Calculated properties

HSE06 + spin-orbit coupling gives n-type conduction in γ-tantalum oxynitride a 900 K Seebeck coefficient when doped to 1e+18 carriers per cubic centimeter of -737 μV K⁻¹, a 900 K Seebeck coefficient when doped to 1e+19 carriers per cubic centimeter of -539 μV K⁻¹, a 900 K Seebeck coefficient when doped to 1e+20 carriers per cubic centimeter of -342 μV K⁻¹ and a 900 K Seebeck coefficient when doped to 1e+21 carriers per cubic centimeter of -153 μV K⁻¹.
HSE06 + spin-orbit coupling predicts that n-type conduction in BaCl₂·2H₂O (P2₁/c, no. 14) has a 900 K Seebeck coefficient when doped to 1e+18 carriers per cubic centimeter of -520 μV K⁻¹, a 900 K Seebeck coefficient when doped to 1e+19 carriers per cubic centimeter of -324 μV K⁻¹ and a 900 K Seebeck coefficient when doped to 1e+20 carriers per cubic centimeter of -145 μV K⁻¹.
r2SCAN + spin-orbit coupling predicts that valence-band holes in BaAgAs (P6₃/mmc, no. 194) (remark: The undoped crystal's own electrons and holes change the coefficient by 10 μV/K or more up to 10¹⁸ per cm³ at 600 K and up to 10¹⁹ at 900 K, and the second set's often at heavier doping and lower temperature too. Those values hang on the gap, and on giving electrons and holes the same relaxation time. r2SCAN usually makes a gap too narrow. HSE06 gives these bands a gap of 0.65 eV) has a 900 K Seebeck coefficient when doped to 1e+18 carriers per cubic centimeter of 116 μV K⁻¹, a 900 K Seebeck coefficient when doped to 1e+19 carriers per cubic centimeter of 253 μV K⁻¹ and a 900 K Seebeck coefficient when doped to 1e+20 carriers per cubic centimeter of 153 μV K⁻¹.
r2SCAN + spin-orbit coupling gives holes in AuSb2S2 (P21/m) (remark: The undoped crystal's own electrons and holes change the coefficient by 10 μV/K or more up to 10²¹ per cm³ at 300 K, up to 10²¹ at 600 K and up to 10²¹ at 900 K, and the second set's often at heavier doping and lower temperature too. Those values hang on the overlap, and on giving electrons and holes the same relaxation time. r2SCAN can close a real gap. HSE06 gives these bands no gap) a 900 K Seebeck coefficient when doped to 1e+18 carriers per cubic centimeter of 6 μV K⁻¹, a 900 K Seebeck coefficient when doped to 1e+19 carriers per cubic centimeter of 6 μV K⁻¹, a 900 K Seebeck coefficient when doped to 1e+20 carriers per cubic centimeter of 6 μV K⁻¹ and a 900 K Seebeck coefficient when doped to 1e+21 carriers per cubic centimeter of 6 μV K⁻¹.
r2SCAN + spin-orbit coupling gives electrons in Ba2TbNbO6 (I4/m) a 900 K Seebeck coefficient when doped to 1e+18 carriers per cubic centimeter of -770 μV K⁻¹, a 900 K Seebeck coefficient when doped to 1e+19 carriers per cubic centimeter of -571 μV K⁻¹, a 900 K Seebeck coefficient when doped to 1e+20 carriers per cubic centimeter of -373 μV K⁻¹ and a 900 K Seebeck coefficient when doped to 1e+21 carriers per cubic centimeter of -179 μV K⁻¹.
HSE06 + spin-orbit coupling gives n-type conduction in NaYGeO₄ (Pnma, no. 62) a 900 K Seebeck coefficient when doped to 1e+18 carriers per cubic centimeter of -535 μV K⁻¹, a 900 K Seebeck coefficient when doped to 1e+19 carriers per cubic centimeter of -338 μV K⁻¹ and a 900 K Seebeck coefficient when doped to 1e+20 carriers per cubic centimeter of -157 μV K⁻¹.
HSE06 + spin-orbit coupling predicts that electrons in IrSb2 (P21/c) has a 900 K Seebeck coefficient when doped to 1e+18 carriers per cubic centimeter of 1 μV K⁻¹, a 900 K Seebeck coefficient when doped to 1e+19 carriers per cubic centimeter of -479 μV K⁻¹, a 900 K Seebeck coefficient when doped to 1e+20 carriers per cubic centimeter of -346 μV K⁻¹ and a 900 K Seebeck coefficient when doped to 1e+21 carriers per cubic centimeter of -154 μV K⁻¹.
HSE06 + spin-orbit coupling gives valence-band holes in CsCa(NO₂)₃ (R3, no. 146) (remark: The holes are so heavy that they may hop rather than move in bands, which the calculation assumes) a 900 K Seebeck coefficient when doped to 1e+18 carriers per cubic centimeter of 858 μV K⁻¹, a 900 K Seebeck coefficient when doped to 1e+19 carriers per cubic centimeter of 660 μV K⁻¹, a 900 K Seebeck coefficient when doped to 1e+20 carriers per cubic centimeter of 462 μV K⁻¹ and a 900 K Seebeck coefficient when doped to 1e+21 carriers per cubic centimeter of 263 μV K⁻¹.
r2SCAN + spin-orbit coupling predicts that electrons in MgS (P63mc) has a 900 K Seebeck coefficient when doped to 1e+18 carriers per cubic centimeter of -490 μV K⁻¹, a 900 K Seebeck coefficient when doped to 1e+19 carriers per cubic centimeter of -297 μV K⁻¹ and a 900 K Seebeck coefficient when doped to 1e+20 carriers per cubic centimeter of -146 μV K⁻¹.
HSE06 + spin-orbit coupling predicts that n-type conduction in Sr₂TaN₃ (C2/c, no. 15) has a 900 K Seebeck coefficient when doped to 1e+18 carriers per cubic centimeter of -769 μV K⁻¹, a 900 K Seebeck coefficient when doped to 1e+19 carriers per cubic centimeter of -570 μV K⁻¹, a 900 K Seebeck coefficient when doped to 1e+20 carriers per cubic centimeter of -373 μV K⁻¹ and a 900 K Seebeck coefficient when doped to 1e+21 carriers per cubic centimeter of -180 μV K⁻¹.
r2SCAN + spin-orbit coupling predicts that valence-band holes in Mg₃Hf₂ZrN₆ (C2/m, no. 12) has a 900 K Seebeck coefficient when doped to 1e+18 carriers per cubic centimeter of 760 μV K⁻¹, a 900 K Seebeck coefficient when doped to 1e+19 carriers per cubic centimeter of 563 μV K⁻¹, a 900 K Seebeck coefficient when doped to 1e+20 carriers per cubic centimeter of 366 μV K⁻¹ and a 900 K Seebeck coefficient when doped to 1e+21 carriers per cubic centimeter of 180 μV K⁻¹.
r2SCAN + spin-orbit coupling gives valence-band holes in TlCu₂TaS₄ (Ama2, no. 40) a 900 K Seebeck coefficient when doped to 1e+18 carriers per cubic centimeter of 769 μV K⁻¹, a 900 K Seebeck coefficient when doped to 1e+19 carriers per cubic centimeter of 571 μV K⁻¹, a 900 K Seebeck coefficient when doped to 1e+20 carriers per cubic centimeter of 373 μV K⁻¹ and a 900 K Seebeck coefficient when doped to 1e+21 carriers per cubic centimeter of 178 μV K⁻¹.
HSE06 + spin-orbit coupling gives n-type conduction in SrCuSbTe₃ (P2₁/m, no. 11) a 900 K Seebeck coefficient when doped to 1e+18 carriers per cubic centimeter of -446 μV K⁻¹, a 900 K Seebeck coefficient when doped to 1e+19 carriers per cubic centimeter of -353 μV K⁻¹, a 900 K Seebeck coefficient when doped to 1e+20 carriers per cubic centimeter of -176 μV K⁻¹ and a 900 K Seebeck coefficient when doped to 1e+21 carriers per cubic centimeter of -69 μV K⁻¹.
r2SCAN + spin-orbit coupling predicts that n-type conduction in ErSeI (Pmmn, no. 59) has a 900 K Seebeck coefficient when doped to 1e+18 carriers per cubic centimeter of -759 μV K⁻¹, a 900 K Seebeck coefficient when doped to 1e+19 carriers per cubic centimeter of -561 μV K⁻¹, a 900 K Seebeck coefficient when doped to 1e+20 carriers per cubic centimeter of -364 μV K⁻¹ and a 900 K Seebeck coefficient when doped to 1e+21 carriers per cubic centimeter of -178 μV K⁻¹.
r2SCAN + spin-orbit coupling gives n-type conduction in MgC₂ (magnesium acetylide) (P4₂/mnm, no. 136) a 900 K Seebeck coefficient when doped to 1e+18 carriers per cubic centimeter of -550 μV K⁻¹, a 900 K Seebeck coefficient when doped to 1e+19 carriers per cubic centimeter of -353 μV K⁻¹ and a 900 K Seebeck coefficient when doped to 1e+20 carriers per cubic centimeter of -168 μV K⁻¹.
r2SCAN + spin-orbit coupling gives valence-band holes in calcite-type aluminum orthoborate a 900 K Seebeck coefficient when doped to 1e+18 carriers per cubic centimeter of 837 μV K⁻¹, a 900 K Seebeck coefficient when doped to 1e+19 carriers per cubic centimeter of 639 μV K⁻¹, a 900 K Seebeck coefficient when doped to 1e+20 carriers per cubic centimeter of 442 μV K⁻¹ and a 900 K Seebeck coefficient when doped to 1e+21 carriers per cubic centimeter of 252 μV K⁻¹.
HSE06 + spin-orbit coupling gives n-type conduction in Bi₂CuScS₅ (Cmc2₁, no. 36) a 900 K Seebeck coefficient when doped to 1e+18 carriers per cubic centimeter of -649 μV K⁻¹, a 900 K Seebeck coefficient when doped to 1e+19 carriers per cubic centimeter of -454 μV K⁻¹, a 900 K Seebeck coefficient when doped to 1e+20 carriers per cubic centimeter of -265 μV K⁻¹ and a 900 K Seebeck coefficient when doped to 1e+21 carriers per cubic centimeter of -96 μV K⁻¹.
r2SCAN + spin-orbit coupling predicts that valence-band holes in HgAl₂S₄ (I4̄, no. 82) has a 900 K Seebeck coefficient when doped to 1e+18 carriers per cubic centimeter of 847 μV K⁻¹, a 900 K Seebeck coefficient when doped to 1e+19 carriers per cubic centimeter of 649 μV K⁻¹, a 900 K Seebeck coefficient when doped to 1e+20 carriers per cubic centimeter of 450 μV K⁻¹ and a 900 K Seebeck coefficient when doped to 1e+21 carriers per cubic centimeter of 252 μV K⁻¹.
r2SCAN + spin-orbit coupling gives valence-band holes in Ba₂InO₃F (P4/nmm, no. 129) a 900 K Seebeck coefficient when doped to 1e+18 carriers per cubic centimeter of 656 μV K⁻¹, a 900 K Seebeck coefficient when doped to 1e+19 carriers per cubic centimeter of 457 μV K⁻¹, a 900 K Seebeck coefficient when doped to 1e+20 carriers per cubic centimeter of 260 μV K⁻¹ and a 900 K Seebeck coefficient when doped to 1e+21 carriers per cubic centimeter of 87 μV K⁻¹.
r2SCAN + spin-orbit coupling predicts that n-type conduction in Ru₂TiSi (Fm3̄m, no. 225) (remark: The undoped crystal's own electrons and holes change the coefficient by 10 μV/K or more up to 10¹⁹ per cm³ at 300 K, up to 10²⁰ at 600 K and up to 10²⁰ at 900 K, and the second set's often at heavier doping and lower temperature too. Those values, of which some even have their sign reversed, hang on the gap, and on giving electrons and holes the same relaxation time. HSE06 gives these bands a gap of 0.71 eV) has a 900 K Seebeck coefficient when doped to 1e+18 carriers per cubic centimeter of 38 μV K⁻¹, a 900 K Seebeck coefficient when doped to 1e+19 carriers per cubic centimeter of 17 μV K⁻¹, a 900 K Seebeck coefficient when doped to 1e+20 carriers per cubic centimeter of -134 μV K⁻¹ and a 900 K Seebeck coefficient when doped to 1e+21 carriers per cubic centimeter of -106 μV K⁻¹.
r2SCAN + spin-orbit coupling predicts that holes in C16H14CdN6S4 (P-1) (remark: The holes are so heavy that they may hop rather than move in bands, which the calculation assumes) has a 900 K Seebeck coefficient when doped to 1e+18 carriers per cubic centimeter of 811 μV K⁻¹, a 900 K Seebeck coefficient when doped to 1e+19 carriers per cubic centimeter of 612 μV K⁻¹, a 900 K Seebeck coefficient when doped to 1e+20 carriers per cubic centimeter of 414 μV K⁻¹ and a 900 K Seebeck coefficient when doped to 1e+21 carriers per cubic centimeter of 214 μV K⁻¹.
r2SCAN + spin-orbit coupling gives n-type conduction in Ca₆SnO₈ (Fm3̄m, no. 225) a 900 K Seebeck coefficient when doped to 1e+18 carriers per cubic centimeter of -526 μV K⁻¹, a 900 K Seebeck coefficient when doped to 1e+19 carriers per cubic centimeter of -329 μV K⁻¹ and a 900 K Seebeck coefficient when doped to 1e+20 carriers per cubic centimeter of -149 μV K⁻¹.
r2SCAN + spin-orbit coupling gives valence-band holes in Zn₂OS (I4̄2d, no. 122) a 900 K Seebeck coefficient when doped to 1e+18 carriers per cubic centimeter of 782 μV K⁻¹, a 900 K Seebeck coefficient when doped to 1e+19 carriers per cubic centimeter of 584 μV K⁻¹, a 900 K Seebeck coefficient when doped to 1e+20 carriers per cubic centimeter of 389 μV K⁻¹ and a 900 K Seebeck coefficient when doped to 1e+21 carriers per cubic centimeter of 213 μV K⁻¹.
HSE06 + spin-orbit coupling gives n-type conduction in GaTaO₄ (gallium tantalate) (I4₁md, no. 109) a 900 K Seebeck coefficient when doped to 1e+18 carriers per cubic centimeter of -642 μV K⁻¹, a 900 K Seebeck coefficient when doped to 1e+19 carriers per cubic centimeter of -444 μV K⁻¹, a 900 K Seebeck coefficient when doped to 1e+20 carriers per cubic centimeter of -251 μV K⁻¹ and a 900 K Seebeck coefficient when doped to 1e+21 carriers per cubic centimeter of -91 μV K⁻¹.
r2SCAN + spin-orbit coupling predicts that valence-band holes in PtAsP (P2₁3, no. 198) (remark: The undoped crystal's own electrons and holes change the coefficient by 10 μV/K or more up to 10¹⁸ per cm³ at 900 K, and the second set's often at heavier doping and lower temperature too. Those values hang on the gap, and on giving electrons and holes the same relaxation time. r2SCAN usually makes a gap too narrow. HSE06 gives these bands a gap of 1.10 eV) has a 900 K Seebeck coefficient when doped to 1e+18 carriers per cubic centimeter of 397 μV K⁻¹, a 900 K Seebeck coefficient when doped to 1e+19 carriers per cubic centimeter of 471 μV K⁻¹, a 900 K Seebeck coefficient when doped to 1e+20 carriers per cubic centimeter of 284 μV K⁻¹ and a 900 K Seebeck coefficient when doped to 1e+21 carriers per cubic centimeter of 115 μV K⁻¹.
r2SCAN + spin-orbit coupling predicts that valence-band holes in Cs₂Te₂ (Pbam, no. 55) (remark: The undoped crystal's own electrons and holes change the coefficient by 10 μV/K or more up to 10¹⁸ per cm³ at 900 K, and the second set's often at heavier doping and lower temperature too. Those values hang on the gap, and on giving electrons and holes the same relaxation time. r2SCAN usually makes a gap too narrow. HSE06 gives these bands a gap of 1.74 eV) has a 900 K Seebeck coefficient when doped to 1e+18 carriers per cubic centimeter of 700 μV K⁻¹, a 900 K Seebeck coefficient when doped to 1e+19 carriers per cubic centimeter of 533 μV K⁻¹, a 900 K Seebeck coefficient when doped to 1e+20 carriers per cubic centimeter of 339 μV K⁻¹ and a 900 K Seebeck coefficient when doped to 1e+21 carriers per cubic centimeter of 168 μV K⁻¹.
r2SCAN + spin-orbit coupling gives n-type conduction in antifluorite disodium sulfide a 900 K Seebeck coefficient when doped to 1e+18 carriers per cubic centimeter of -490 μV K⁻¹, a 900 K Seebeck coefficient when doped to 1e+19 carriers per cubic centimeter of -294 μV K⁻¹ and a 900 K Seebeck coefficient when doped to 1e+20 carriers per cubic centimeter of -123 μV K⁻¹.
HSE06 + spin-orbit coupling predicts that valence-band holes in CaPd(BO₃)₂ (R3̄, no. 148) has a 900 K Seebeck coefficient when doped to 1e+18 carriers per cubic centimeter of 867 μV K⁻¹, a 900 K Seebeck coefficient when doped to 1e+19 carriers per cubic centimeter of 669 μV K⁻¹, a 900 K Seebeck coefficient when doped to 1e+20 carriers per cubic centimeter of 471 μV K⁻¹ and a 900 K Seebeck coefficient when doped to 1e+21 carriers per cubic centimeter of 273 μV K⁻¹.
HSE06 + spin-orbit coupling predicts that valence-band holes in CsPO₂F₂ (cesium difluorophosphate) (Pnma, no. 62) (remark: The holes are so heavy that they may hop rather than move in bands, which the calculation assumes) has a 900 K Seebeck coefficient when doped to 1e+18 carriers per cubic centimeter of 848 μV K⁻¹, a 900 K Seebeck coefficient when doped to 1e+19 carriers per cubic centimeter of 649 μV K⁻¹, a 900 K Seebeck coefficient when doped to 1e+20 carriers per cubic centimeter of 451 μV K⁻¹ and a 900 K Seebeck coefficient when doped to 1e+21 carriers per cubic centimeter of 250 μV K⁻¹.
r2SCAN + spin-orbit coupling gives n-type conduction in Li₄WO₅ (P1̄, no. 2) a 900 K Seebeck coefficient when doped to 1e+18 carriers per cubic centimeter of -821 μV K⁻¹, a 900 K Seebeck coefficient when doped to 1e+19 carriers per cubic centimeter of -622 μV K⁻¹, a 900 K Seebeck coefficient when doped to 1e+20 carriers per cubic centimeter of -424 μV K⁻¹ and a 900 K Seebeck coefficient when doped to 1e+21 carriers per cubic centimeter of -224 μV K⁻¹.
HSE06 + spin-orbit coupling gives electrons in half-Heusler MgCuBi (F-43m) a 900 K Seebeck coefficient when doped to 1e+18 carriers per cubic centimeter of -8 μV K⁻¹, a 900 K Seebeck coefficient when doped to 1e+19 carriers per cubic centimeter of -8 μV K⁻¹, a 900 K Seebeck coefficient when doped to 1e+20 carriers per cubic centimeter of -8 μV K⁻¹ and a 900 K Seebeck coefficient when doped to 1e+21 carriers per cubic centimeter of -14 μV K⁻¹.
r2SCAN + spin-orbit coupling gives holes in YAuPb (F-43m) (remark: The undoped crystal's own electrons and holes change the coefficient by 10 μV/K or more up to 10²⁰ per cm³ at 300 K, up to 10²⁰ at 600 K and up to 10²⁰ at 900 K, and the second set's often at heavier doping and lower temperature too. Those values, of which some even have their sign reversed, hang on the overlap, and on giving electrons and holes the same relaxation time. r2SCAN can close a real gap. HSE06 gives these bands no gap) a 900 K Seebeck coefficient when doped to 1e+18 carriers per cubic centimeter of -49 μV K⁻¹, a 900 K Seebeck coefficient when doped to 1e+19 carriers per cubic centimeter of -45 μV K⁻¹, a 900 K Seebeck coefficient when doped to 1e+20 carriers per cubic centimeter of -8 μV K⁻¹ and a 900 K Seebeck coefficient when doped to 1e+21 carriers per cubic centimeter of 61 μV K⁻¹.